Calculated properties

Task: estimate the DFT (LDA) result for monoclinic Hg2SrZnO4 [P2/m, #10] (remark: doubtful: it includes the strain energy of another functional's geometry).
Answer: energy of mixing from HgZnO2 and HgSrO2 in the R-3m structure 67.90 meV/atom

Q: What does PBE0 give for rhombohedral Hg4SrZn3O8 [R-3m, #166] (remark: doubtful: it includes the strain energy of another functional's geometry)?
A: The energy of mixing from HgZnO2 and HgSrO2 in the R-3m structure is 59.13 meV/atom.